First-principles data

crystal	symmetry	system	theory	remark	isotropic ²⁷Al HFCC [MHz]	²⁷Al anisotropic hyperfine constant b (A∥ = a + 2b) [MHz]
wurtzite aluminum nitride	P6_3mc	substitutional Mo on the Al site, charge +2, spin 1/2, about Cs symmetry, nucleus: Al with 4 N at 1.87 to 1.96 Å, 3.2 Å from the atom with the most spin, mean of 2 alike	HSE	the isotropic part lacks core polarization	14.5	2.00